DFT results

crystal & system & functional & remark & result \\
\hline
CH$_2$CH$_2$CH$_2$CH$_2$CH$_2$CH$_2$CH$_2$CH$_2$ ring adsorbed on Rh(211) & - & r²SCAN+rVV10//rev-vdW-DF2 & the same calculation in rev-vdW-DF2 missed its lab check; the slab's lower magnetic state isn't used & adsorption energy (negative if bound) -1.26 eV; formation energy (against CH4(g) and H2(g)) 4.92 eV \\
AlCl3 adsorbed on Si(111)-(1×1)-H with monolayer H termination of the top Si atoms & coverage 0.87 per nm², intact & r²SCAN+rVV10 & not checked against measurements; counts from the monomer, though the vapour can be largely dimers & adsorption energy (negative if bound) -0.62 eV \\
O adsorbed on Ge(111):Cl, one Cl per top Ge atom & coverage of 0.80 × 10¹⁴ cm⁻² & HSE06-D3//r²SCAN+rVV10 & not checked against measurements; a bond of the surface opens & adsorption energy (negative if bound) -4.08 eV; adsorption energy (against half a free O2 molecule) -1.37 eV \\
SiF$_4$(ads) on β-Si$_3$N$_4$(0001), surface termination 6.0 NH$_2$/nm² + 6.0 NH/nm² & molecularly adsorbed at 0.67 per nm² & ωB97M-V//r²SCAN+rVV10 & not checked against measurements & adsorption energy (negative if bound) -0.77 eV \\
CH$_2$CNH adsorbed on the Al-terminated RuAl(100) surface & - & optB88-vdW//rev-vdW-DF2 & the same calculation in rev-vdW-DF2 missed its lab check & adsorption energy (negative if bound) -2.53 eV; formation energy (against CH4(g), NH3(g) and H2(g)) 1.70 eV \\
CoF2 adsorbed on Co(0001) & - & rev-vdW-DF2 & this method missed its lab check & adsorption energy (negative if bound) -2.77 eV; formation energy (against Co(s), HF(g) and H2(g)) -0.30 eV \\
AlCl3 on hydroxylated α-quartz SiO2(0001) with 9.7 geminal (Q2) silanols per nm² & coverage 0.70 per nm², intact & RPA@PBEsol//r²SCAN+rVV10 & not checked against measurements; counts from the monomer, though the vapour can be largely dimers & adsorption energy (negative if bound) -1.44 eV \\
iPrOH adsorbed on fluorinated monoclinic HfO2(-111), with 18.3 F per nm² & molecularly adsorbed at 0.76 per nm² & r²SCAN+rVV10 & not checked against measurements; the surface is metastable, as it has a lower form; a bond of the surface opens & adsorption energy (negative if bound) -1.54 eV \\